Within r2SCAN on HSE06 geometries, the Mg_Si-V_N associate in beta-Si3N4 (charge 0, spin 1/2, on the N site with 3 Si at a mean 1.73 Å, about Cs symmetry, nucleus: N with 3 Si at 1.69 to 1.75 Å, 1.69 Å from the atom with the most spin) (remark: this charge is never the stable one; in a test radical the isotropic part was over 25% off the all-electron value) is found to have an isotropic ¹⁴N hyperfine coupling a of 19.5 MHz and an axial ¹⁴N hyperfine coupling b (A∥ = a + 2b) of 3.47 MHz.